Calculated properties

orthorhombic SnGeSeTe in #31, -1% strain applied along the [001] axis
functional: rev-vdW-DF2
computed smallest direct gap: 0.489 eV

rhombohedral Y2PbZrO6 in #155
functional: r2SCAN
computed smallest direct gap: 2.284 eV

trigonal In2GaP3 in #156
functional: HSE06
computed smallest direct gap: 1.475 eV

rhombohedral PbSnSSe in #160, strained +2.25% in shear between [1-100] and [0001]
functional: TASK
computed smallest direct gap: 0.820 eV

CdZn2HgSe2Te2 in Cmm2, +4.5% shear strain between [010] and [100]
functional: HSE06@PBE
computed smallest direct gap: 0.888 eV

Pb2ZnS3 in P3m1
functional: GW (G0W0@PBE)
computed smallest direct gap: 2.117 eV

trigonal ScInAlN3 in #156, strained +3.6% in shear between [1-100] and [0001]
functional: r2SCAN
computed smallest direct gap: 1.905 eV

orthorhombic titanium orthosilicate (TiSiO4) in #65, biaxial ε∥ = +2%, (001) plane
functional: HSE06
computed smallest direct gap: 2.622 eV

monoclinic SiGeP2O in #4
functional: rSCAN
computed smallest direct gap: 1.761 eV

cubic cuprous oxide (Cu2O) in #224
functional: r2SCAN
computed smallest direct gap: 0.769 eV
measured: band gap = 2.2 eV (cuprite)

cubic perovskite lead titanate
functional: revPBE
computed smallest direct gap: 1.700 eV

chalcopyrite-type zinc germanium phosphide
functional: PBE0@PBE
computed smallest direct gap: 2.675 eV
measured: smallest direct gap = 2.37 eV (chalcopyrite, 298 K)